Relaxed structures from a DFT study of the reaction Al(CH3)2Cl* → Al(CH3)Cl* + CH3* on Al/Sc-terminated Al3Sc(111) precovered with 7.7 Br per nm²

They can include metastable forms and reference structures, such as a clean host or a free molecule. Learned potentials proposed many of the starting structures, and made any amorphous part.

A slab (Al48Br9Sc16), relaxed in rev-vdW-DF2 with the first 32 atoms held:
73
Lattice="11.5808 0 0 -5.7904 10.0292 0 0 0 27.5" pbc="T T F"
Sc 0 0 6
Al 2.895 0 6
Sc 5.79 0 6
Al 8.686 0 6
Al -1.448 2.507 6
Al 1.448 2.507 6
Al 4.343 2.507 6
Al 7.238 2.507 6
Sc -2.895 5.015 6
Al 0 5.015 6
Sc 2.895 5.015 6
Al 5.79 5.015 6
Al -4.343 7.522 6
Al -1.448 7.522 6
Al 1.448 7.522 6
Al 4.343 7.522 6
Al 1.448 0.836 8.364
Al 4.343 0.836 8.364
Al 7.238 0.836 8.364
Al 10.133 0.836 8.364
Sc 0 3.343 8.364
Al 2.895 3.343 8.364
Sc 5.79 3.343 8.364
Al 8.686 3.343 8.364
Al -1.448 5.85 8.364
Al 1.448 5.85 8.364
Al 4.343 5.85 8.364
Al 7.238 5.85 8.364
Sc -2.895 8.358 8.364
Al 0 8.358 8.364
Sc 2.895 8.358 8.364
Al 5.79 8.358 8.364
Al -0.015 1.649 10.676
Sc 2.864 1.67 10.749
Al 7.261 4.181 10.681
Al -2.896 6.667 10.746
Sc 0.007 6.716 10.749
Al 2.914 6.67 10.746
Sc 5.804 6.667 10.749
Al -4.367 9.208 10.737
Al -1.432 9.206 10.742
Al 1.43 9.22 10.676
Al 5.794 1.667 10.758
Al -1.46 4.181 10.753
Al 1.448 4.211 10.751
Al 4.314 4.171 10.751
Al 4.345 9.203 10.754
Sc 8.682 1.674 10.867
Al 1.325 2.547 12.977
Al 4.34 2.499 13.037
Al 5.812 4.904 12.988
Al -0.029 5.026 13.047
Al 4.348 7.541 13.039
Al 1.528 7.606 12.98
Al -1.358 2.562 13.147
Al 7.142 2.57 13.139
Al -4.316 7.545 13.061
Al -1.487 7.544 13.058
Al 2.879 9.932 13.14
Al -2.908 9.986 13.05
Sc 5.788 0.004 13.194
Sc 11.57 0.01 13.186
Sc 2.887 5.021 13.233
Sc 8.675 5.011 13.188
Br 3.199 3.064 15.184
Br 1.04 5.721 15.195
Br 4.433 6.255 15.184
Br 1.679 0.049 15.28
Br 6.577 1.567 15.336
Br -1.964 3.537 15.343
Br 7.815 6.481 15.286
Br -0.821 8.553 15.284
Br 4.024 9.929 15.337
